DFT results

Crystal	System	Method	Remark	Result
4L MoSe₂ (AbA/BcB/CaC/AbA)	stacking order: bottom → top, anions: uppercase, doping: symmetric dual gate, carrier temperature: 300 K, geometry: fixed	rev-vdW-DF2	not checked against measurements	layer-resolved carrier fraction (layer 1 from the bottom, ne = 0.3×10¹³ cm⁻²) 0.30; layer-resolved carrier fraction (layer 2 from the bottom, ne = 0.3×10¹³ cm⁻²) 0.41; layer-resolved carrier fraction (layer 3 from the bottom, ne = 0.3×10¹³ cm⁻²) 0.23; layer-resolved carrier fraction (layer 4 from the bottom, ne = 0.3×10¹³ cm⁻²) 0.06; layer-resolved carrier fraction (layer 1 from the bottom, ne = 1×10¹³ cm⁻²) 0.29; layer-resolved carrier fraction (layer 2 from the bottom, ne = 1×10¹³ cm⁻²) 0.38
antiparallel bilayer HfS₂ with AbC AcB stacking	stacking order: bottom → top, anions: uppercase, doping: symmetric dual gate, carrier temperature: 300 K, geometry: fixed	rev-vdW-DF2	not checked against measurements	layer-resolved carrier fraction (layer 1 from the bottom, ne = 0.3×10¹³ cm⁻²) 0.29; layer-resolved carrier fraction (layer 2 from the bottom, ne = 0.3×10¹³ cm⁻²) 0.71; layer-resolved carrier fraction (layer 1 from the bottom, ne = 1×10¹³ cm⁻²) 0.38; layer-resolved carrier fraction (layer 2 from the bottom, ne = 1×10¹³ cm⁻²) 0.62; layer-resolved carrier fraction (layer 1 from the bottom, ne = 3×10¹³ cm⁻²) 0.45; layer-resolved carrier fraction (layer 2 from the bottom, ne = 3×10¹³ cm⁻²) 0.55
an antiparallel bilayer of ZrSe2 in AbC AcB stacking	sites lettered from the bottom, anions in capitals, doped by two symmetric gates, carriers at 300 K, atoms held fixed	LDA	not checked against measurements	layer-resolved carrier fraction (layer 1 from the bottom, ne = 0.3×10¹³ cm⁻²) 0.05; layer-resolved carrier fraction (layer 2 from the bottom, ne = 0.3×10¹³ cm⁻²) 0.95; layer-resolved carrier fraction (layer 1 from the bottom, ne = 1×10¹³ cm⁻²) 0.13; layer-resolved carrier fraction (layer 2 from the bottom, ne = 1×10¹³ cm⁻²) 0.87; layer-resolved carrier fraction (layer 1 from the bottom, ne = 3×10¹³ cm⁻²) 0.31; layer-resolved carrier fraction (layer 2 from the bottom, ne = 3×10¹³ cm⁻²) 0.69
a 4-layer stack of WS2 in AbA BcB AbA BcB stacking	sites lettered from the bottom, anions in capitals, doped by two symmetric gates, carriers at 300 K, atoms held fixed	r2SCAN+rVV10	not checked against measurements	layer-resolved carrier fraction (layer 1 from the bottom, ne = 0.3×10¹³ cm⁻²) 0.23; layer-resolved carrier fraction (layer 2 from the bottom, ne = 0.3×10¹³ cm⁻²) 0.24; layer-resolved carrier fraction (layer 3 from the bottom, ne = 0.3×10¹³ cm⁻²) 0.39; layer-resolved carrier fraction (layer 4 from the bottom, ne = 0.3×10¹³ cm⁻²) 0.13; layer-resolved carrier fraction (layer 1 from the bottom, ne = 1×10¹³ cm⁻²) 0.28; layer-resolved carrier fraction (layer 2 from the bottom, ne = 1×10¹³ cm⁻²) 0.21
AcBbA BcCaB-stacked α-In₂Se₃ bilayer with the fourfold-coordinated sides facing inward	stacking order: bottom → top, anions: uppercase, doping: symmetric dual gate, carrier temperature: 300 K, geometry: fixed	r2SCAN+rVV10	not checked against measurements	layer-resolved carrier fraction (layer 1 from the bottom, ne = 0.3×10¹³ cm⁻²) 0.48; layer-resolved carrier fraction (layer 2 from the bottom, ne = 0.3×10¹³ cm⁻²) 0.52; layer-resolved carrier fraction (layer 1 from the bottom, ne = 1×10¹³ cm⁻²) 0.49; layer-resolved carrier fraction (layer 2 from the bottom, ne = 1×10¹³ cm⁻²) 0.51; layer-resolved carrier fraction (layer 1 from the bottom, ne = 3×10¹³ cm⁻²) 0.49; layer-resolved carrier fraction (layer 2 from the bottom, ne = 3×10¹³ cm⁻²) 0.51
AbA-BcB-AbA-BcB-stacked 4-layer WSe₂	stacking order: bottom → top, anions: uppercase, doping: symmetric dual gate, carrier temperature: 300 K, geometry: fixed	rev-vdW-DF2	not checked against measurements	layer-resolved carrier fraction (layer 1 from the bottom, ne = 0.3×10¹³ cm⁻²) 0.17; layer-resolved carrier fraction (layer 2 from the bottom, ne = 0.3×10¹³ cm⁻²) 0.30; layer-resolved carrier fraction (layer 3 from the bottom, ne = 0.3×10¹³ cm⁻²) 0.39; layer-resolved carrier fraction (layer 4 from the bottom, ne = 0.3×10¹³ cm⁻²) 0.15; layer-resolved carrier fraction (layer 1 from the bottom, ne = 1×10¹³ cm⁻²) 0.19; layer-resolved carrier fraction (layer 2 from the bottom, ne = 1×10¹³ cm⁻²) 0.29
SeWS/SWSe bilayer of Janus WSSe in the AbA BcB configuration	stacking order: bottom → top, anions: uppercase, doping: symmetric dual gate, carrier temperature: 300 K, geometry: fixed	rev-vdW-DF2	not checked against measurements	layer-resolved carrier fraction (layer 1 from the bottom, ne = 0.3×10¹³ cm⁻²) 0.63; layer-resolved carrier fraction (layer 2 from the bottom, ne = 0.3×10¹³ cm⁻²) 0.37; layer-resolved carrier fraction (layer 1 from the bottom, ne = 1×10¹³ cm⁻²) 0.61; layer-resolved carrier fraction (layer 2 from the bottom, ne = 1×10¹³ cm⁻²) 0.39; layer-resolved carrier fraction (layer 1 from the bottom, ne = 3×10¹³ cm⁻²) 0.58; layer-resolved carrier fraction (layer 2 from the bottom, ne = 3×10¹³ cm⁻²) 0.42
4-layer stack of InSe in AbbA BccB CaaC AbbA stacking	stacking order: bottom → top, anions: uppercase, doping: symmetric dual gate, carrier temperature: 300 K, geometry: fixed	r2SCAN+rVV10	not checked against measurements	layer-resolved carrier fraction (layer 1 from the bottom, ne = 0.3×10¹³ cm⁻²) 0.19; layer-resolved carrier fraction (layer 2 from the bottom, ne = 0.3×10¹³ cm⁻²) 0.29; layer-resolved carrier fraction (layer 3 from the bottom, ne = 0.3×10¹³ cm⁻²) 0.30; layer-resolved carrier fraction (layer 4 from the bottom, ne = 0.3×10¹³ cm⁻²) 0.21; layer-resolved carrier fraction (layer 1 from the bottom, ne = 1×10¹³ cm⁻²) 0.20; layer-resolved carrier fraction (layer 2 from the bottom, ne = 1×10¹³ cm⁻²) 0.28
an antiparallel bilayer of PtS2 in AbC AcB stacking	sites lettered from the bottom, anions in capitals, doped by two symmetric gates, carriers at 300 K, atoms held fixed	LDA	not checked against measurements	layer-resolved carrier fraction (layer 1 from the bottom, ne = 0.3×10¹³ cm⁻²) 0.40; layer-resolved carrier fraction (layer 2 from the bottom, ne = 0.3×10¹³ cm⁻²) 0.60; layer-resolved carrier fraction (layer 1 from the bottom, ne = 1×10¹³ cm⁻²) 0.40; layer-resolved carrier fraction (layer 2 from the bottom, ne = 1×10¹³ cm⁻²) 0.60; layer-resolved carrier fraction (layer 1 from the bottom, ne = 3×10¹³ cm⁻²) 0.41; layer-resolved carrier fraction (layer 2 from the bottom, ne = 3×10¹³ cm⁻²) 0.59
antiparallel bilayer SnSe₂ with AbC AcB stacking	stacking order: bottom → top, anions: uppercase, doping: symmetric dual gate, carrier temperature: 300 K, geometry: fixed	rev-vdW-DF2	not checked against measurements	layer-resolved carrier fraction (layer 1 from the bottom, ne = 0.3×10¹³ cm⁻²) 0.34; layer-resolved carrier fraction (layer 2 from the bottom, ne = 0.3×10¹³ cm⁻²) 0.66; layer-resolved carrier fraction (layer 1 from the bottom, ne = 1×10¹³ cm⁻²) 0.35; layer-resolved carrier fraction (layer 2 from the bottom, ne = 1×10¹³ cm⁻²) 0.65; layer-resolved carrier fraction (layer 1 from the bottom, ne = 3×10¹³ cm⁻²) 0.38; layer-resolved carrier fraction (layer 2 from the bottom, ne = 3×10¹³ cm⁻²) 0.62
4-layer stack of H-MoTe2 in AbA BcB CaC AbA stacking	stacking order: bottom → top, anions: uppercase, doping: symmetric dual gate, carrier temperature: 300 K, geometry: fixed	r2SCAN+rVV10	not checked against measurements	layer-resolved carrier fraction (layer 1 from the bottom, ne = 0.3×10¹³ cm⁻²) 0.41; layer-resolved carrier fraction (layer 2 from the bottom, ne = 0.3×10¹³ cm⁻²) 0.36; layer-resolved carrier fraction (layer 3 from the bottom, ne = 0.3×10¹³ cm⁻²) 0.18; layer-resolved carrier fraction (layer 4 from the bottom, ne = 0.3×10¹³ cm⁻²) 0.05; layer-resolved carrier fraction (layer 1 from the bottom, ne = 1×10¹³ cm⁻²) 0.39; layer-resolved carrier fraction (layer 2 from the bottom, ne = 1×10¹³ cm⁻²) 0.32
a parallel bilayer of WS2 on MoS2 in AbA CaC stacking	sites lettered from the bottom, anions in capitals, strained to a common lattice, doped by two symmetric gates, carriers at 300 K, atoms held fixed	r2SCAN+rVV10	not checked against measurements	layer-resolved carrier fraction (layer 1 from the bottom, ne = 0.3×10¹³ cm⁻²) 1; layer-resolved carrier fraction (layer 2 from the bottom, ne = 0.3×10¹³ cm⁻²) 0.00; layer-resolved carrier fraction (layer 1 from the bottom, ne = 1×10¹³ cm⁻²) 1; layer-resolved carrier fraction (layer 2 from the bottom, ne = 1×10¹³ cm⁻²) 0.00; layer-resolved carrier fraction (layer 1 from the bottom, ne = 3×10¹³ cm⁻²) 0.89; layer-resolved carrier fraction (layer 2 from the bottom, ne = 3×10¹³ cm⁻²) 0.11